Computed values

| compound | system | functional | remark | absolute IR intensity A per cell (E-field perpendicular to the surface) [km/mol] |
|---|---|---|---|---|
| (001) face of silicon (2×1 structure, rest of the surface covered with H) | band of the C-H stretch of CH bonded to C and Si (2 modes per cell) at the reacting site after the step C2H2(g) → C2H2* (at the two atoms of one dimer (bare Si and bare Si)), supercell cross-section 2.4 nm² | r²SCAN+rVV10 | not checked against measurements; this method's intensities are noisy on Si and Ge, and weak ones by twofold or more; the product may have lower forms | 14 |
| hydroxylated (101) face of α-cristobalite SiO2 with 4.9 OH nm⁻² present as single silanols | band of the bend of OH bonded to Mo (mixed with the bend of OH bonded to Si; one mode per cell) at the reacting site after the step O-MoCl4* + H2O → O-MoCl3(OH)* + HCl (earlier: MoCl5 binds at O-H and loses Cl as HCl), supercell cross-section 1.6 nm² | rev-vdW-DF2 | not checked against measurements; the product may have lower forms | 29 |